When SbGaTe3 in P2_1/m, #11 is calculated with rVV10, the average volume per atom is 34.3 Å^3/atom.

When Sb replacing Y in AlB2-type yttrium disilicide (sublattice concentration 1/8) is calculated with r2SCAN+D3(BJ)-ATM, the N(E) within ~0.4 eV of EF is 0.504 states/eV per atom.

When a (100) slab of Pd5Au2Te in I4/mmm, #139 (10.2 Å thick) is calculated with HSE06 (remark: doubtful: it includes the strain energy of another functional's geometry), the E_surf is 1.09 J m-2.

When Ti replacing Ga in Ga2Se2Te in I4_1md, #109 (sublattice concentration 1/16) is calculated with r²SCAN, the substitution energy E_sub is -0.38 eV.

When a neutral Mo-site vacancy in Zr2MoN3 in C2/m, #12 (36-atom cell, μi = μi(pure element)) is calculated with r²SCAN, the E_f is 0.99 eV.

When a (001) slab of Co8Al in I4/mmm, #139 (3.5 Å thick) is calculated with HSE06, the calculated bandgap energy is 0.00 eV.

We ran r²SCAN on a neutral Sb-site vacancy (site 1 of 2) in La5YSb6 in C2/m, #12 (36-atom supercell) and found that its mean outward relaxation of the nearest neighbours around the defect is 0.076 Å and its largest host-atom relaxation distance is 0.148 Å.

When Ta replacing Al in monoclinic aluminum niobate (sublattice concentration 1/6) is calculated with PBEsol, the substitution energy E_sub is 2.53 eV.

We ran rev-vdW-DF2 on Sn replacing Sb (site 5 of 5) in Ga5AlPSb5 in P1, #1 (sublattice concentration 1/10) (remark: doubtful: it includes the strain energy of another functional's geometry) and found that its substitution energy E_sub is 0.84 eV.

When a neutral Sn-site vacancy in TiMoSn in I4/mmm, #139 (30-atom cell, μi = μi(pure element)) is calculated with mBEEF (remark: doubtful: it includes the strain energy of another functional's geometry), the E_f is 1.71 eV.

When Ti4Ag2Al9Fe in Cmmm, #65 (middle dopant pair) is calculated with r²SCAN, the N(E) within ~0.4 eV of EF is 0.447 states/eV per atom, the DOS spin polarization near EF is -3.72 %, the net spin magnetisation per cell is 3.664 μ_B and the highest spin moment of any atom is 2.660 μ_B.

When a neutral In-site vacancy (site 1 of 2) in Ni6In2SnSb in Pmm2, #25 (30-atom supercell) is calculated with HSE06, the N(E) within ~0.4 eV of EF is 0.427 states/eV per atom.

We ran r2SCAN+rVV10 on a (110) slab of LaTa2Fe3 in P4/mmm, #123 (6.4 Å thick) (remark: doubtful: the reference from which the result counts may be unsound) and found that its E_surf is 1.79 J m-2.

We ran r2SCAN+D3(BJ)-ATM on a neutral In interstitial in In8P4As3Sb in P3m1 (48-atom cell) and found that its calculated gap between the highest occupied and lowest unoccupied levels is 0.000 eV.

We ran r2SCAN+rVV10 on a (110) slab of ordered ZnSe0.5Te0.5 in I-42d, #122 (6.2 Å thick) and found that its VBM depth below vacuum is 5.65 eV.

We ran HSEsol+SOC on a (110) slab of RuPdAs in F-43m, #216 (8.1 Å thick) and found that its calculated bandgap energy is 0.00 eV.